InGa2As2Sb (space group P3m1), (11-20) surface, t_film = 8.5 Å
functional: DFT-r2SCAN
E_vac − E_VBM: 4.99 eV

HfZrSi2 (space group P2_1/m), (010) surface, t_film = 7.6 Å
functional: DFT-PBE
γ_surf: 1.82 J/m²

hexagonal-diamond germanium (space group P6_3/mmc), (11-20) surface, 12.2-Å-thick slab passivated with hydrogen
functional: RPBE
electron affinity: 3.28 eV

MoReS3Se (space group Pm), freestanding sheet, 2L
functional: revPBE
calculated bandgap energy: 0.00 eV

Sc2In2AlN5 (space group R3m), neutral V(In) (site 2 of 2), supercell size: 40 atoms, reference: pure elements
functional: DFT-PBEsol
defect formation enthalpy ΔH_f: 4.50 eV

InAlNSb (space group R3m)
functional: PET-OMAD-S (machine-learned potential)
B_0: 70 GPa

Li2ZrF6 (space group P-31m), (10-10) surface, 4.3 Å film
functional: DFT-PBEsol
γ_surf: 0.29 J/m²

ZrO2 (zirconia) (space group Pca2_1), (100) surface, t_film = 7.9 Å
functional: MACE-MPA-0 (machine-learned potential)
γ_surf: 0.92 J/m²
observed: ZrO2 (amorphous): mean surface energy = 0.5 J/m² (surface in air, drop solution calorimetry)